First-principles data

Task: estimate the MS1 result for In1 Sb2 Se2 Te2 (space group P2/m) (remark: doubtful: it includes the strain energy of another functional's geometry).
Answer: energy of mixing ΔE$_{mix}$ (reference states: InSb$_2$Te$_4$ and InSb$_2$Se$_4$, both in space group R$\bar{3}$m) 11.38 meV atom⁻¹